DFT results

Within ωB97X-D3(BJ), gaseous SiI(OMe)3 (name: iodotrimethoxysilane) is found to have a Si-I internuclear distance of 2.436 Å, a center–ligand internuclear distance R(Si–O) of 1.617 Å, an angle I-Si-O of 109 deg and an O–Si–O angle of 110 deg.